DFT results

DD-RSH-CAM with spin-orbit coupling gives NaZn2GaTe4 (I-42m) an offset of the lowest direct gap above the band gap calculated with DD-RSH-CAM of 0.00 eV. DD-RSH-CAM with spin-orbit coupling predicts that RbHg2AsBr2 (No. 115) has an offset of the lowest direct gap above the band gap calculated with DD-RSH-CAM of 0.18 eV. DD-RSH-CAM with spin-orbit coupling predicts that BiSBr (No. 62) has an offset of the lowest direct gap above the band gap calculated with DD-RSH-CAM of 0.09 eV. DD-RSH-CAM gives KNa2BP2 (No. 136) an offset of the lowest direct gap above the band gap calculated with DD-RSH-CAM of 0.34 eV. DD-RSH-CAM with spin-orbit coupling gives Zn4PTe2I (I-4) an offset of the lowest direct gap above the band gap calculated with DD-RSH-CAM of 0.01 eV. DD-RSH-CAM with spin-orbit coupling predicts that Rb5BrF4 (R-3m) has an offset of the lowest direct gap above the band gap calculated with DD-RSH-CAM of 0.00 eV. DD-RSH-CAM with spin-orbit coupling predicts that CdSnGeS4 (No. 82) has an offset of the lowest direct gap above the band gap calculated with DD-RSH-CAM of 0.11 eV. DD-RSH-CAM with spin-orbit coupling predicts that K2Hg3Se4 (No. 72) has an offset of the lowest direct gap above the band gap calculated with DD-RSH-CAM of 0.13 eV.